Simulation summary

When ZnPbF6 (R-3) is calculated with r2SCAN, the E_form is -2.29 eV/atom. When ZrVRu2 (P4/mmm) is calculated with HSE06, the E_form is -0.57 eV/atom. We ran rVV10 on CuCN (P6mm) and found that its E_form is 0.24 eV/atom. When CuCN (phase not stated) is measured, the formation enthalpy is 96.2 kJ/mol (298 K). When LaSc₂Cu intermetallic (No. 99) is calculated with WC, the E_form is -0.01 eV/atom.